At the r2SCAN+U level, monoclinic NaMo₂(PO₄)₃ in C2, No. 5 shows an rms displacement of Na along the a axis at 298 K of 0.165 Å, an rms vibrational amplitude of Na in the b direction at 298 K of 0.165 Å, a √⟨u_c²⟩ of Na at 298 K of 0.122 Å, an rms displacement of Mo along the a axis at 298 K of 0.066 Å, an rms vibrational amplitude of Mo in the b direction at 298 K of 0.066 Å and a √⟨u_c²⟩ of Mo at 298 K of 0.062 Å.
According to r²SCAN, Ca3ScRhO6 in R-3c has a √⟨u_c²⟩ of O at 298 K of 0.075 Å and a u_rms of O perpendicular to c at 298 K of 0.088 Å.
According to r²SCAN, monoclinic GaNbO₄ in C2/m, No. 12 has an rms displacement of O along the a axis at 298 K of 0.088 Å, an rms vibrational amplitude of O in the b direction at 298 K of 0.085 Å and a √⟨u_c²⟩ of O at 298 K of 0.081 Å.
At the r²SCAN level, orthorhombic Th(SO₄)(OH)₂ in Pnma, No. 62 shows an rms displacement of Th along the a axis at 298 K of 0.085 Å, an rms vibrational amplitude of Th in the b direction at 298 K of 0.075 Å, a √⟨u_c²⟩ of Th at 298 K of 0.080 Å, an rms displacement of H along the a axis at 298 K of 0.156 Å, an rms vibrational amplitude of H in the b direction at 298 K of 0.215 Å and a √⟨u_c²⟩ of H at 298 K of 0.222 Å.
At the r2SCAN+rVV10 level, monoclinic CsAgTeS₃ in P2₁/c, No. 14 shows an rms displacement of Cs along the a axis at 298 K of 0.154 Å, an rms vibrational amplitude of Cs in the b direction at 298 K of 0.177 Å, a √⟨u_c²⟩ of Cs at 298 K of 0.156 Å, an rms displacement of Ag along the a axis at 298 K of 0.172 Å, an rms vibrational amplitude of Ag in the b direction at 298 K of 0.148 Å and a √⟨u_c²⟩ of Ag at 298 K of 0.174 Å.
At the r²SCAN level, rhombohedral CaGeF₆ in R3̄, No. 148 shows a √⟨u_c²⟩ of Ca at 298 K of 0.106 Å, a u_rms of Ca perpendicular to c at 298 K of 0.115 Å, a √⟨u_c²⟩ of Ge at 298 K of 0.092 Å, a u_rms of Ge perpendicular to c at 298 K of 0.103 Å, a √⟨u_c²⟩ of F at 298 K of 0.148 Å and a u_rms of F perpendicular to c at 298 K of 0.147 Å.
At the r²SCAN level, orthorhombic In₂GeS₄ in Pnma, No. 62 shows an rms displacement of In along the a axis at 298 K of 0.125 Å, an rms vibrational amplitude of In in the b direction at 298 K of 0.101 Å, a √⟨u_c²⟩ of In at 298 K of 0.116 Å, an rms displacement of Ge along the a axis at 298 K of 0.118 Å, an rms vibrational amplitude of Ge in the b direction at 298 K of 0.126 Å and a √⟨u_c²⟩ of Ge at 298 K of 0.119 Å.
According to r2SCAN+U, monoclinic Ca₅FeO₆ in C2/m, No. 12 has an rms displacement of O along the a axis at 298 K of 0.077 Å, an rms vibrational amplitude of O in the b direction at 298 K of 0.080 Å and a √⟨u_c²⟩ of O at 298 K of 0.077 Å.
According to r2SCAN+U, Tb2NiMnO6 in P21/c has an rms displacement of Mn along the a axis at 298 K of 0.054 Å, an rms vibrational amplitude of Mn in the b direction at 298 K of 0.053 Å, a √⟨u_c²⟩ of Mn at 298 K of 0.053 Å, an rms displacement of O along the a axis at 298 K of 0.072 Å, an rms vibrational amplitude of O in the b direction at 298 K of 0.071 Å and a √⟨u_c²⟩ of O at 298 K of 0.073 Å.
At the r²SCAN level, Ca2HfSnO6 in P21/c shows an rms displacement of Ca along the a axis at 298 K of 0.080 Å, an rms vibrational amplitude of Ca in the b direction at 298 K of 0.078 Å, a √⟨u_c²⟩ of Ca at 298 K of 0.086 Å, an rms displacement of Hf along the a axis at 298 K of 0.056 Å, an rms vibrational amplitude of Hf in the b direction at 298 K of 0.054 Å and a √⟨u_c²⟩ of Hf at 298 K of 0.056 Å.
According to r²SCAN, monoclinic K₄P₂O₆·4H₂O in Cc, No. 9 has an rms displacement of P along the a axis at 298 K of 0.113 Å, an rms vibrational amplitude of P in the b direction at 298 K of 0.108 Å, a √⟨u_c²⟩ of P at 298 K of 0.110 Å, an rms displacement of O along the a axis at 298 K of 0.151 Å, an rms vibrational amplitude of O in the b direction at 298 K of 0.152 Å and a √⟨u_c²⟩ of O at 298 K of 0.153 Å.
At the r²SCAN level, double perovskite La₂MgTiO₆ shows an rms displacement of La along the a axis at 298 K of 0.073 Å, an rms vibrational amplitude of La in the b direction at 298 K of 0.077 Å, a √⟨u_c²⟩ of La at 298 K of 0.073 Å, an rms displacement of Mg along the a axis at 298 K of 0.066 Å, an rms vibrational amplitude of Mg in the b direction at 298 K of 0.066 Å and a √⟨u_c²⟩ of Mg at 298 K of 0.067 Å.